formula & symmetry & case & functional & remark & specific surface energy [J m-2] & measured \\
\hline
yttrium orthoaluminate(112̄0) & #167 & slab thickness = 5.3 Å & DFT-PBE & - & 1.1 & - \\
Fe₃Ni₂(101̄1) & #166 & slab thickness = 9.9 Å & PET-OMat-S (machine-learned potential) & - & 2.4 & - \\
rhombohedral Bi & R-3m & (11-20) surface, 6.9 Å film & optB88-vdW & doubtful: it includes the strain energy of another functional's geometry & 0.5 & Bi (phase not stated): mean surface energy 0.501 J/m² (509 to 518 K) \\
ZrTa₂C₃(112̄0) & #164 & slab thickness = 9.6 Å & DFT-PBEsol & - & 3.6 & - \\
WGe2 & I4/mmm & (001) surface, 16.4 Å film & PW91 & doubtful: it includes the strain energy of another functional's geometry & 1.4 & - \\
IrPd₂NiSi₂(112̄0) & #156 & slab thickness = 4.0 Å & DFT-PBE & doubtful: it includes the strain energy of another functional's geometry & 1.6 & - \\
TiCoNiSi2 & I-4m2 & (100) surface, 7.1 Å film & DFT-PBEsol & - & 2.5 & - \\
β-HgS & F-43m & (110) surface, 22.9 Å film & DFT-PBEsol & - & 0.2 & - \\